isolated neutral Be–Cs atom pair, most stable electronic state found within the spin-unrestricted approach | scalar-relativistic LDA (remark: unlike r2SCAN's) | net number of unpaired electrons at 0.2 Å 1 | net number of unpaired electrons at 0.25 Å 1 | net number of unpaired electrons at 2 Å 1
isolated neutral Ti–Kr atom pair, most stable electronic state found within the spin-unrestricted approach | scalar-relativistic ωB97M-V (remark: unlike r2SCAN's) | net number of unpaired electrons at 0.35 Å 0.00 | net number of unpaired electrons at 1.1 Å 4 | net number of unpaired electrons at 1.2 Å 2 | net number of unpaired electrons at 1.3 Å 2 | net number of unpaired electrons at 1.4 Å 2 | net number of unpaired electrons at 2 Å 2
isolated neutral Ar–Bi atom pair, most stable electronic state found within the spin-unrestricted approach | scalar-relativistic r²SCAN | net number of unpaired electrons at 1.3 Å 1 | net number of unpaired electrons at 1.4 Å 1 | net number of unpaired electrons at 1.5 Å 1 | net number of unpaired electrons at 1.6 Å 1 | net number of unpaired electrons at 1.8 Å 1 | net number of unpaired electrons at 2 Å 1
isolated neutral Ag–W atom pair, most stable electronic state found within the spin-unrestricted approach | scalar-relativistic LDA (remark: unlike r2SCAN's) | net number of unpaired electrons at 0.4 Å 3 | net number of unpaired electrons at 1.4 Å 3
isolated neutral Mo–Tl atom pair, most stable electronic state found within the spin-unrestricted approach | scalar-relativistic r²SCAN (remark: spin-contaminated, so the true ground state's may differ) | net number of unpaired electrons at 1.3 Å 1 | net number of unpaired electrons at 1.5 Å 3 | net number of unpaired electrons at 1.6 Å 3 | net number of unpaired electrons at 1.8 Å 3 | net number of unpaired electrons at 2.2 Å 5 | net number of unpaired electrons at 2.4 Å 5
isolated neutral Si–Y atom pair, most stable electronic state found within the spin-unrestricted approach | scalar-relativistic Hartree-Fock (remark: unlike r2SCAN's) | net number of unpaired electrons at 0.2 Å 3 | net number of unpaired electrons at 1 Å 3
an isolated pair of neutral Zr and Te atoms, lowest electronic state found, spin-unrestricted | scalar-relativistic r²SCAN | net number of unpaired electrons at 0.8 Å 0.00 | net number of unpaired electrons at 0.9 Å 0.00 | net number of unpaired electrons at 1 Å 0.00 | net number of unpaired electrons at 1.1 Å 0.00 | net number of unpaired electrons at 1.2 Å 2 | net number of unpaired electrons at 1.3 Å 2
isolated neutral Rh–Au atom pair, most stable electronic state found within the spin-unrestricted approach | scalar-relativistic r²SCAN | net number of unpaired electrons at 1.1 Å 2 | net number of unpaired electrons at 1.2 Å 4 | net number of unpaired electrons at 1.3 Å 4 | net number of unpaired electrons at 1.4 Å 2 | net number of unpaired electrons at 1.5 Å 2 | net number of unpaired electrons at 1.6 Å 2